At the HSE06 ΔSCF on r²SCAN geometries level, an In atom (with a share of the trapped electrons; neighbours O at 2.13, 2.18, 2.18 and 2.31 Å; nearest metal In at 2.78 Å; 2.52 Å from the defect) at interstitial H (charge -1; as a hydroxyl; nearest metals In at 2.5 Å, In at 2.5 Å, In at 2.7 Å, Zn at 2.8 Å and In at 2.9 Å) in In-Zn-O in the amorphous phase (In:Zn at. ratio 1:1) (remark: not checked against measurements; a learned potential made the glass; it may ionize in a larger cell; metals trap two of the electrons, and in HSE06 such forms are almost never as stable as charge +1; without the cell's charged background, about 0.2 eV higher per unit of positive charge) shows an In 3d core-level shift (CLS) from the mean In binding energy in the pristine film of -0.45 eV.

At the HSE06 ΔSCF on r²SCAN geometries level, an In atom (neighbours O at 2.09, 2.14, 2.14, 2.19, 2.30 and 2.49 Å; nearest metal Ga at 3.25 Å; 2.03 Å from the defect) at an O vacancy (charge +2; the missing O was bonded to 2 In and 1 Ga; nearest metals In at 2.0 Å, In at 2.1 Å, Ga at 2.4 Å, In at 2.9 Å and Ga at 3.4 Å) in amorphous In-Ga oxide (In:Ga = 2:1) (remark: not checked against measurements; a learned potential made the glass; includes a lasting rearrangement of the glass; without the cell's charged background, about 0.2 eV higher per unit of positive charge) shows an In 3d core-level shift (CLS) from the mean In binding energy in the pristine film of 0.07 eV.

According to r²SCAN ΔSCF, an In atom (neighbours O at 2.12, 2.16, 2.19, 2.20 and 2.21 Å; H at 1.80 Å; nearest metal In at 2.96 Å; 1.8 Å from the defect) at an O vacancy holding two H (charge 0; as two H on metals; the missing O was bonded to 4 In; nearest metals In at 2.1 Å, In at 2.2 Å, In at 2.3 Å, In at 2.4 Å and Ga at 3.2 Å) in amorphous In-Ga-Zn oxide (In:Ga:Zn = 4:1:1) (remark: not checked against measurements; a learned potential made the glass) has an In 3d core-level shift (CLS) from the mean In binding energy in the pristine film of -0.12 eV.

At the HSE06 ΔSCF on r²SCAN geometries level, an In atom (with a share of the trapped electrons; neighbours O at 2.11, 2.16 and 2.39 Å; nearest metal In at 3.10 Å; 3.88 Å from the defect) at an O vacancy holding one H (charge -1; as H on metal; the missing O was bonded to 2 In and 2 Zn; nearest metals Zn at 1.9 Å, In at 2.1 Å, Zn at 2.4 Å, In at 2.5 Å and Zn at 2.9 Å) in In-Zn-O in the amorphous phase (In:Zn at. ratio 1:2) (remark: not checked against measurements; a learned potential made the glass; it may ionize in a larger cell; metals trap two of the electrons, and in HSE06 such forms are almost never as stable as charge +1; includes a lasting rearrangement of the glass; without the cell's charged background, about 0.2 eV higher per unit of positive charge) shows an In 3d core-level shift (CLS) from the mean In binding energy in the pristine film of -0.72 eV.

According to LAK ΔSCF on r²SCAN geometries, an In atom (neighbours O at 2.18, 2.20, 2.21, 2.26 and 2.47 Å; H at 1.78 Å; nearest metal Zn at 3.24 Å; 1.78 Å from the defect) at an O vacancy holding two H (charge 0; as two H on metals; the missing O was bonded to 1 In, 1 Ga and 1 Zn; nearest metals Zn at 2.1 Å, Ga at 2.2 Å, In at 2.6 Å, Ga at 2.8 Å and Zn at 3.1 Å) in non-crystalline In–Ga–Zn oxide with [In]:[Ga]:[Zn] = 1:4:1 (remark: not checked against measurements; a learned potential made the glass) has an In 3d core-level shift (CLS) from the mean In binding energy in the pristine film of -0.24 eV.

At the r²SCAN ΔSCF level, an In atom (with a share of the trapped electrons; neighbours O at 2.13, 2.18, 2.29 and 2.38 Å; nearest metal In at 2.83 Å; 3.25 Å from the defect) at interstitial H (charge -1; as a hydroxyl; nearest metals In at 2.4 Å, Zn at 2.5 Å, In at 2.7 Å, In at 2.9 Å and In at 2.9 Å) in In-Zn-O in the amorphous phase (In:Zn at. ratio 5:1) (remark: not checked against measurements; a learned potential made the glass; it may ionize in a larger cell; metals trap two of the electrons, and in HSE06 such forms are almost never as stable as charge +1; without the cell's charged background, about 0.2 eV higher per unit of positive charge) shows an In 3d core-level shift (CLS) from the mean In binding energy in the pristine film of -0.12 eV.

According to LAK ΔSCF on r²SCAN geometries, an In atom (neighbours O at 2.08, 2.19, 2.20, 2.24 and 2.29 Å; H at 1.90 Å; nearest metal In at 3.18 Å; 1.9 Å from the defect) at interstitial H (charge -1; as H on metal; nearest metals In at 1.9 Å, In at 2.0 Å, In at 2.9 Å, In at 3.3 Å and In at 3.4 Å) in amorphous In2O3 (remark: not checked against measurements; a learned potential made the glass; the structure isn't a minimum in HSE06; usually not the lowest form at this charge; without the cell's charged background, about 0.2 eV higher per unit of positive charge) has an In 3d core-level shift (CLS) from the mean In binding energy in the pristine film of -0.24 eV.

According to LAK ΔSCF on r²SCAN geometries, an In atom (neighbours O at 2.03, 2.11, 2.13, 2.18 and 2.19 Å; nearest metal Ga at 3.18 Å; 2.44 Å from the defect) at an O vacancy (charge +2; the missing O was bonded to 2 In and 2 Ga; nearest metals Ga at 2.3 Å, In at 2.4 Å, Ga at 2.4 Å, In at 2.4 Å and Ga at 3.3 Å) in In-Ga-O in the amorphous phase (In:Ga at. ratio 1:2) (remark: not checked against measurements; a learned potential made the glass; without the cell's charged background, about 0.2 eV higher per unit of positive charge) has an In 3d core-level shift (CLS) from the mean In binding energy in the pristine film of 0.09 eV.